DFT results

According to PBEsol, the V_S^× defect (site 1 of 3) in a sheet of PtHf2S3Se3 (27 atoms per supercell) has an electron affinity of 5.4 eV.
According to r2SCAN, an ultrathin sheet of monoclinic ordered W0.2Mo0.8S0.8Se1.2 (Cm) (1L nanosheet) (remark: doubtful) has an electron affinity of 4.2 eV.
According to r2SCAN, the (010) surface of Al2BiSbO8 (Cmmm) (9.8 Å film) has an electron affinity of 6.7 eV.
According to HSE06, the orthorhombic Bi2OSF2 (110) surface (Pmc21) (d_slab = 3.4 Å) has an electron affinity of 3.8 eV.
According to LDA, the orthorhombic ordered In0.8Ga0.2N (100) surface (Imm2) (d_slab = 3.4 Å) has an electron affinity of 4.3 eV.
According to LDA, the orthorhombic AlGa2PAs2 (010) surface (Imm2) (d_slab = 5.9 Å) has an electron affinity of 5.2 eV.
At the r2SCAN+D3(BJ) level, an ultrathin sheet of monoclinic HfCu2Se3 (P21/m) (1L nanosheet) shows an electron affinity of 4.3 eV.
At the LDA level, the orthorhombic CaBa2S3 (100) surface (Immm) (d_slab = 8.6 Å) shows an electron affinity of 2.2 eV.
At the r2SCAN+D3(BJ)-ATM level, the monoclinic KCNSe (010) surface (P21/c) (d_slab = 7.5 Å) shows an electron affinity of 1.2 eV.
At the PBEsol level, the orthorhombic Al2BP3 (100) surface (Imm2) (d_slab = 5.4 Å) shows an electron affinity of 5.2 eV.
According to HSE06, the orthorhombic ytterbium(II) bromide (010) surface (Pnnm) (d_slab = 16.9 Å) (remark: 4f levels left out) has an electron affinity of 2.6 eV.
According to r2SCAN, the monoclinic strontium monofluorophosphate (001) surface (P21/c) (d_slab = 6.9 Å) has an electron affinity of 1.4 eV.
According to PBEsol, the monoclinic InCdAgSe3 (010) surface (Cm) (d_slab = 8.5 Å) has an electron affinity of 4.4 eV.
At the HSE06 level, an ultrathin sheet of monoclinic ScSb3Se4Te2 (Cm) (layer count 2) (remark: doubtful) shows an electron affinity of 5.6 eV.
According to LDA, the triclinic NaSO4 (001) surface (P-1) (d_slab = 11.5 Å) has an electron affinity of 2.9 eV.
At the rev-vdW-DF2 level, an ultrathin sheet of germanium telluride shows an electron affinity of 3.8 eV.